Computed values

diffusion of the B interstitial or interstitialcy along the Σ3 (111)[1-10] symmetric tilt grain boundary in diamond-cubic Si, charge 0 by DFT-r2SCAN (remark: not checked against measurements; a filled level lies in the conduction band, so the defect's own charge may not be the cell's) -> defect formation energy difference ΔE_f (segregated minus in bulk Si, negative if bound) -0.25 eV